DFT results

compound  symmetry  system  functional  remark  result
bare Pt(111)  -  full inhibitor layer of ethanol (bound by EtOH → C2H5O* + ½ H2), 1.67 nm² cell, 4.2 molecules per nm²  rev-vdW-DF2//r2SCAN+rVV10  r2SCAN+rVV10 missed its lab check on layers' densities and losses  mean reaction energy per molecule -0.47 eV; reaction energy of putting back the most weakly held molecule -0.19 eV
gaseous ReO2F3  -  name: trifluorodioxorhenium  binary-encounter-Bethe (BEB) theory on Hartree-Fock orbitals with an ωB97M-V threshold  not checked against measurements; Hartree-Fock's electronic state may differ from DFT's  peak electron-impact TICS 8.33 Å²; electron energy at the ionization cross section maximum 119 eV
the reaction RuCl(CO)* → RuCl* + CO* on Al-terminated RuAl(100)  -  -  optB88-vdW//rev-vdW-DF2  this method puts whole depositions too far uphill  reaction energy with each species adsorbed separately 1.16 eV
the transition state for diffusion of N into the Si-terminated tetragonal WSi2(112) surface  -  1.2 N atoms/nm², between its most stable site up to 2.15 Å deep and that 2.15 to 4.3 Å deep  rev-vdW-DF2  -  maximum displacement of the host atoms 0.32 angstrom; lattice distortion energy of the host 1.23 eV
CuAl  C2/m  randomly distributed Al_Cu substitutional defects, 3.0 per 100 lattice sites, or 6% of the Cu sites, atoms at rest, averaged over directions  r2SCAN + Kubo-Greenwood on PBEsol geometries  not checked against measurements; the extrapolation to zero broadening is over 20% unsure  ρ_res 9.0 μΩ-cm; ρ_res/c (c = defect concentration) 3.0 μΩ cm per % of sites
amorphous SiO2 with 4.1 OH per 100 Å² of surface  -  reaction O-[C4H12NSi]* + HfCp(NMe2)3 → O-Hf(C5H5)(NMe2)2* + [C4H12NSi]NMe2 (HfCp(NMe2)3 = (cyclopentadienyl)tris(dimethylamido)hafnium) at a full inhibitor layer of bis(dimethylamino)dimethylsilane (bound by SiMe2(NMe2)2 + H* → SiC4H12N* + C2H7N; 2.1 per nm²), 1.45 nm² cell, gas at 10 Pa  transition-state theory on HSE06-D3(BJ)//r2SCAN+rVV10  not checked against measurements; an unconfirmed saddle; one patch of a glass that a learned potential made; the slab has a lower form; with estimated vibrations  log10 of net reaction events per site per second at 150 °C, disregarding competing reactions -28.3; log10 of net reaction events per site per second at 250 °C, disregarding competing reactions -23.9; log10 of net reaction events per site per second at 350 °C, disregarding competing reactions -20.9
amorphous In-Ga-Zn oxide (In:Ga:Zn = 1:1:2)  -  O atom (bonded to 1 Ga and 3 Zn; to 2 In and 2 Zn without the defect; 3.76 Å from the defect) at interstitial H (charge -1; as a hydroxyl; nearest metals In at 2.5 Å, In at 2.6 Å, In at 2.8 Å, Zn at 2.8 Å and Ga at 3.0 Å)  DFT-r2SCAN  not checked against measurements; a learned potential made the glass; metals trap two of the electrons, and in HSE06 such forms are almost never as stable as charge +1; includes a lasting rearrangement of the glass; without the cell's charged background, about 0.2 eV higher per unit of positive charge; with the core hole its sign may differ  initial-state chemical shift of the O 1s binding energy from its mean in the defect-free film 0.00 eV; change in the atom's initial-state O 1s binding energy on introducing the defect 0.31 eV
HfCl4 adsorbate on Si(111) with a complete Si–CH3 termination layer  -  coverage 0.87 per nm², intact  HSE06-D3//r2SCAN+rVV10  not checked against measurements  adsorption energy, defined as E(adsorbate/surface) − E(surface) − E(free adsorbate) -0.47 eV
quartz-type GeO2  -  B dopant on a Ge site (BGe), in its lowest form at each charge  DFT-r2SCAN  not checked against measurements  V_rel (q = 0) -9.9 Å³
4H-SiC  -  H–N defect pair (H_i–N_C), 4H polytype, charge +1, spin 1/2, on the quasi-cubic site of C, about Cs symmetry, nucleus: Si with 4 C at 1.87 to 1.89 Å, 2.46 Å from the atom with the most spin  DFT-HSE06  this charge is never the stable one; the isotropic part lacks core polarization  isotropic hyperfine constant a(²⁹Si) -23.4 MHz; anisotropic part b of the silicon-29 hyperfine interaction (where A∥ = a + 2b) -1.89 MHz
NH3 adsorbed on fluorinated monoclinic ZrO2(001), with 7.5 bridging F per nm²  -  coverage 0.93 per nm², intact  r2SCAN+rVV10  not checked against measurements  adsorption energy, defined as E(adsorbate/surface) − E(surface) − E(free adsorbate) -1.47 eV
CH3Cl adsorbed on Si-terminated t-MoSi2(112)  -  -  optB88-vdW//rev-vdW-DF2  the same calculation in rev-vdW-DF2 missed its lab check on binding energies  Gibbs adsorption energy within the harmonic approximation at 200 °C and 10 Pa 0.62 eV; Gibbs adsorption energy within the harmonic approximation at 300 °C and 10 Pa 0.82 eV; Gibbs adsorption energy within the harmonic approximation at 400 °C and 10 Pa 1.02 eV
MoO2I2 + Si2H6 → MoH(O)2I + SiH3SiH2I (gas-phase ligand exchange)  -  -  CCSD(T)//ωB97X-D3(BJ)  not checked against measurements  H(products) − H(reactants) at 298 K 60.6 kJ/mol
Zr(NMe2)4 adsorbed on Ir(111), with a quarter layer of O in fcc hollows (2×2)  -  coverage 0.98 per nm², intact  r2SCAN+rVV10  -  sum of the net atomic Bader charges over the adsorbate 0.58 e; change in work function on adsorption (ΔΦ) -1.67 eV
amorphous phase of In-Ga-Zn-O with 4:2:3 cation stoichiometry  -  In atom (bonded to 6 O at 2.13 to 2.27 Å), defect-free, quenched sample 1  r2SCAN with semicore states  such values missed their lab check, which had only other elements; a learned potential made the glass  ¹¹⁵In NQCC (C_Q) -129 MHz
gas-phase ion-pair formation e⁻ + Sn(NMe2) → Sn⁺ + NMe2⁻ + e⁻  -  -  PBE0-D3(BJ)//ωB97X-D3(BJ)  not checked against measurements  thermochemical threshold at 0 K 9.21 eV
a single O adatom on monolayer WSe2  -  -  transition-state theory on rev-vdW-DF2 with r2SCAN+rVV10's prefactor  the same calculation in r2SCAN+rVV10 missed its lab check on barriers; the saddle lies beneath the surface  hop frequency per pathway in the easiest direction at 25 °C 7.5e-24 s⁻¹; hop frequency per pathway in the easiest direction at 100 °C 1.5e-16 s⁻¹; hop frequency per pathway in the easiest direction at 250 °C 3.2e-08 s⁻¹; hop frequency per pathway in the easiest direction at 400 °C 0.0014 s⁻¹
the reaction CH2NH* → CH2N* + H* on Si-terminated NbSi2(10-12)  -  -  harmonic transition-state theory on r2SCAN+rVV10//rev-vdW-DF2  the same calculation in rev-vdW-DF2 missed its lab check on barriers; the surface itself rearranges  log10 of the rate constant of the forward reaction in s⁻¹ at 200 °C 4.5; log10 of the rate constant of the forward reaction in s⁻¹ at 300 °C 6.0; log10 of the rate constant of the forward reaction in s⁻¹ at 400 °C 7.1; log10(k_rev/s⁻¹) at 300 °C, per site at unit coverages 1.3; log10 of the reactive sticking probability at 300 °C 0.0
RhSi  Pnma  jump of one host Si atom into a neighboring Si vacancy, 3.71 Å jump with fractional vector -0.5, 0, -0.39  LAK + a wind-force scattering model  the same calculation in r2SCAN missed its lab check; may be far off, as the crystal has few carriers; the calculated sign isn't robust; its sign is often wrong in transition metals  electron-wind parameter K = ρZ_wind for I ∥ jump vector, counted negative when the wind drives the atom along the electron flow -72 μΩ-cm
the reaction (Cp)* → cyclo[CCHCHCHCH]* + H* on Al/Ni-terminated NiAl(110) precovered with 12.8 Al per nm²  -  0.94 nm² cell  r2SCAN+rVV10//rev-vdW-DF2  the same calculation in rev-vdW-DF2 missed its lab check on clean surfaces' barriers; the surface itself rearranges  activation energy from the adsorbed reactant 1.72 eV
TiCl2 + Cl⁺ dissociation channel of isolated TiCl3⁺  -  -  ωB97M-V//ωB97X-D3(BJ)  not checked against measurements  D(0 K) 8.20 eV
the reaction SiClF* → SiF* + Cl* on Si/Ti-terminated Ti5Si3(0001)  -  -  rev-vdW-DF2  this method missed its lab check; the program warned about an electronic state; the barrier may be too low, as DFT didn't follow the whole path  activation energy from the adsorbed reactant 0.49 eV
2nd TS for Si-Ge cleavage with OH⁻(aq) as the etching species and the Si(GeH3)2(OH)-GeH3 cluster standing in for SiGe  -  3 further explicit waters, etchant at 1 mol/L, associative path; at this point: Si-Ge breaks  ωB97M-V/SMD//B3LYP-D4  -  Si-Ge WBO (bond to leaving group) 0.22; IAO charge on the central Si atom 1.08 e; leaving Ge atom charge (IAO) -0.32 e
second transition state in the aqueous cleavage of the Si-O bond of Si(OH)3-OTi(OH)3 (a cluster model of a silicate of Ti) by F⁻  -  3 further explicit waters, etchant at 1 mol/L, associative path; at this point: Si-O breaks  ωB97M-V/SMD//B3LYP-D4  -  Si-O WBO (bond to leaving group) 0.24; IAO charge on the central Si atom 1.93 e; leaving O atom charge (IAO) -0.76 e